First-principles data

r²SCAN gives the (11-20) surface of InAu2Sb (R-3m) (10.4 Å film) a density of states within about 0.2 eV of the Fermi level of 0.496 states/eV per atom.

v2-sregTM gives MoTa5 (P4/mmm) a density of states within about 0.2 eV of the Fermi level of 1.152 states/eV per atom.

r2SCAN-L predicts that Cu7Au3 (C2/m) has a density of states within about 0.2 eV of the Fermi level of 0.280 states/eV per atom.

AM05 predicts that AuZr2C (Cmcm) has a density of states within about 0.2 eV of the Fermi level of 0.630 states/eV per atom.

HSE06 gives the (100) surface of LaGe (Cmcm) (9.1 Å film) a density of states within about 0.2 eV of the Fermi level of 0.637 states/eV per atom.

HISS gives a (311)-oriented film of Sn2Ir (film thickness ~8 Å) a density of states within about 0.2 eV of the Fermi level of 0.563 states/eV per atom.

r²SCAN gives the (001) surface plane of Ni4TaP2 (P4_2/mnm) (slab thickness = 8.7 Å) a density of states within about 0.2 eV of the Fermi level of 0.688 states/eV per atom.

r²SCAN gives TaTi8 (I4/mmm) a density of states within about 0.2 eV of the Fermi level of 1.492 states/eV per atom.

HSE06 predicts that a (11-20)-oriented film of SnSc2N (slab thickness of about 10 Å, indexed in the ordered cell, Sc atoms nearest the surface replaced with Y) has a density of states within about 0.2 eV of the Fermi level of 0.380 states/eV per atom.

HSE06 gives FeTi3N (Cmcm) a density of states within about 0.2 eV of the Fermi level of 0.307 states/eV per atom.

HSE06 gives silicon monotelluride (R-3m) a density of states within about 0.2 eV of the Fermi level of 0.089 states/eV per atom.

optB88-vdW predicts that the (100) surface plane of SnMg7 (I4/mmm) (slab thickness = 4.5 Å) (remark: doubtful) has a density of states within about 0.2 eV of the Fermi level of 0.726 states/eV per atom.

AM05 gives the (110) surface plane of Cu4HfY (P4/mmm) (slab thickness = 9.4 Å) a density of states within about 0.2 eV of the Fermi level of 0.628 states/eV per atom.

r2SCAN+SOC gives PtBaGe3 (I4mm) a density of states within about 0.2 eV of the Fermi level of 0.335 states/eV per atom.

BEEF-vdW gives the (001) surface of Y3Co (Pnma) (9.3 Å film) a density of states within about 0.2 eV of the Fermi level of 1.378 states/eV per atom.

LDA predicts that the (100) surface of ScCoC2 (P4/nmm) (8.3 Å film) has a density of states within about 0.2 eV of the Fermi level of 0.350 states/eV per atom.